hydroxylated monoclinic ZrO2(-111), with 4.5 bridging OH per nm², reaction O-H* + Ru(EtCp)(NC4H4) → O-Ru(NC4H4)* + EtCpH (Ru(EtCp)(NC4H4) = (ethylcyclopentadienyl)(pyrrolyl)ruthenium), 1.33 nm² cell; r2SCAN+rVV10; length of the new Ru-O bond in the product 1.82 Å
amorphous SiO2 with 4.1 OH/nm², reaction Ru(acac)2(CO)2 → Ru(acac)2(CO)* + CO (Ru(acac)2(CO)2 = bis(acetylacetonato)dicarbonylruthenium), 1.45 nm² supercell; r2SCAN+rVV10 (remark: one patch of a glass that a learned potential made; the slab has a lower form); length of the new Ru-O bond in the product 2.15 Å
amorphous Ta2O5 with 4.7 OH/nm², reaction O-H* + Ru(EtCp)2 → O-Ru(EtCp)* + EtCpH (Ru(EtCp)2 = bis(ethylcyclopentadienyl)ruthenium), 1.27 nm² supercell; r2SCAN+rVV10 (remark: one patch of a glass that a learned potential made; the slab has a lower form); length of the new Ru-O bond in the product 2.09 Å
amorphous TiO2 with 4.1 OH/nm², reaction O-H* + Ru(dmpd)2 → O-Ru(dmpd)* + Hdmpd (Ru(dmpd)2 = bis(2,4-dimethylpentadienyl)ruthenium), 1.46 nm² supercell; r2SCAN+rVV10 (remark: one patch of a glass that a learned potential made); length of the new Ru-O bond in the product 1.89 Å
amorphous HfO2 with 6.7 OH/nm², reaction Ru(dmpd)2 → Ru(dmpd)* + dmpd* (Ru(dmpd)2 = bis(2,4-dimethylpentadienyl)ruthenium), 1.19 nm² supercell; r2SCAN+rVV10 (remark: one patch of a glass that a learned potential made; other bonds change too); length of the new Ru-O bond in the product 2.10 Å; length of the new C-Hf bond in the product 2.62 Å
Cu2O(100) with 5.6 bridging OH per nm² (a model of copper's native oxide), reaction O-H* + Ru(EtCp)(NC4H4) → O-Ru(EtCp)* + pyrrole (Ru(EtCp)(NC4H4) = (ethylcyclopentadienyl)(pyrrolyl)ruthenium), 1.43 nm² cell; r2SCAN+rVV10; length of the new Ru-O bond in the product 1.97 Å
amorphous Al2O3 with no terminating surface groups, reaction Ru(EtCp)2 → Ru(EtCp)* + EtCp* (Ru(EtCp)2 = bis(ethylcyclopentadienyl)ruthenium), 1.11 nm² supercell; r2SCAN+rVV10 (remark: one patch of a glass that a learned potential made); length of the new Ru-O bond in the product 2.21 Å; length of the new C-Al bond in the product 2.09 Å
β-Si3N4(0001) with mixed OH/NH termination (6.0 and 6.0 groups per nm², respectively), reaction O-H* + RuCpEt(CO)2 → O-RuEt(CO)2* + CpH (RuCpEt(CO)2 = dicarbonyl(cyclopentadienyl)(ethyl)ruthenium), 1.50 nm² supercell; r2SCAN+rVV10 (remark: the slab has a lower form); length of the new Ru-O bond in the product 1.97 Å
4H-SiC(0001), with one OH on each top Si atom, reaction O-H* + Ru(EtCp)2 → O-Ru(EtCp)* + EtCpH (Ru(EtCp)2 = bis(ethylcyclopentadienyl)ruthenium), 0.98 nm² cell; r2SCAN+rVV10 (remark: on the hexagonally stacked one of this polytype's two terraces); length of the new Ru-O bond in the product 2.11 Å
amorphous WO3 with 4.1 OH/nm² (model of the native oxide on W), reaction RuCpEt(CO)2 → Ru(C5H5)Et(CO)* + CO (RuCpEt(CO)2 = dicarbonyl(cyclopentadienyl)(ethyl)ruthenium), 1.46 nm² supercell; r2SCAN+rVV10 (remark: may be too low, as electrons probably enter the slab's coarsely sampled conduction band; one patch of a glass that a learned potential made); length of the new Ru-O bond in the product 1.99 Å